Computed values

Within DFT (r2SCAN), In₄Mg₇Ca₃ (space group #12) is found to have an interband imaginary permittivity ε″ at 0.5 eV of 73, an interband imaginary permittivity ε″ at 0.75 eV of 53, an interband imaginary permittivity ε″ at 1 eV of 43, an interband imaginary permittivity ε″ at 1.25 eV of 35, an interband imaginary permittivity ε″ at 1.5 eV of 28 and an interband imaginary permittivity ε″ at 2 eV of 20.